DFT results

[LAK] Ni5Ga3 [Cmmm], r2SCAN structure, axes c < a < b: ballistic-limit conductance per cross-sectional area, current crossing the (111) plane = 0.573 ×10¹⁵ S/m²
[DFT-HSE06] LaPdIn2 [Cmcm], r2SCAN structure, axes a < c < b: ballistic-limit conductance per cross-sectional area, current crossing the (111) plane = 0.419 ×10¹⁵ S/m²
[LAK] NiMgGe [Pnma], r2SCAN cell and atomic positions, with c > a > b: ballistic-limit conductance per cross-sectional area, current crossing the (001) plane = 0.485 ×10¹⁵ S/m², ballistic-limit conductance per cross-sectional area, current crossing the (100) plane = 0.406 ×10¹⁵ S/m², ballistic-limit conductance per cross-sectional area, current crossing the (010) plane = 0.641 ×10¹⁵ S/m², ballistic-limit conductance per cross-sectional area, current crossing the (110) plane = 0.587 ×10¹⁵ S/m², ballistic-limit conductance per cross-sectional area, current crossing the (101) plane = 0.467 ×10¹⁵ S/m², ballistic-limit conductance per cross-sectional area, current crossing the (011) plane = 0.625 ×10¹⁵ S/m²
[DFT-r2SCAN] AlPtY [Pnma], r2SCAN cell and atomic positions, with c > a > b: ballistic-limit conductance per cross-sectional area, current crossing the (001) plane = 0.314 ×10¹⁵ S/m², ballistic-limit conductance per cross-sectional area, current crossing the (100) plane = 0.399 ×10¹⁵ S/m², ballistic-limit conductance per cross-sectional area, current crossing the (010) plane = 0.418 ×10¹⁵ S/m², ballistic-limit conductance per cross-sectional area, current crossing the (110) plane = 0.431 ×10¹⁵ S/m², ballistic-limit conductance per cross-sectional area, current crossing the (101) plane = 0.392 ×10¹⁵ S/m², ballistic-limit conductance per cross-sectional area, current crossing the (011) plane = 0.400 ×10¹⁵ S/m²